Simulation summary

orthorhombic Sb2Se3 (space group Pnma) by PBE0 → calculated E_g 2.11 eV [measured: band gap = 1.18 eV (298 K)]